Calculated properties

crystal & space group & functional & remark & electronic permittivity & refractive index & birefringence & reflectance below the gap & electronic polarisability [Å³ per formula unit] & highest polar longitudinal frequency [cm-1] \\
\hline
KCu2H3P2O8F2 & C2/m & PBEsol+U & has imaginary modes & 2.84 & 1.69 & 0.113 & 0.065 & 18.0 & 3607 \\